Calculated properties

single-layer HfSe₂ stacked on polar single-layer In₂Te₃ with the α-In₂Se₃ structure, 2×2 on √3×√3 cells, rotated by 30°, the polar layer strained to fit, as the polar layer's dipole switches from away from HfSe2 to toward it by optB86b-vdW (remark: not checked against measurements; rough, as the gap is nearly or fully closed; sensitive to the choice of valence shells) → energy difference per unit area (final minus initial) 0.38 meV Å⁻²
single PtS₂ sheet placed on a single polar sheet of CuBiP₂S₆, √3×√3 on 1×1 cells, rotated by 30°, the polar layer strained to fit, as the polar layer's dipole switches from away from PtS2 to toward it by optB86b-vdW (remark: not checked against measurements) → energy difference per unit area (final minus initial) -1.11 meV Å⁻², Δ[φ(vacuum above) − φ(vacuum below)] 0.579 V, mean electrostatic potential shift Δφ at the atoms of PtS₂ minus that at the atoms of the polar layer 0.322 V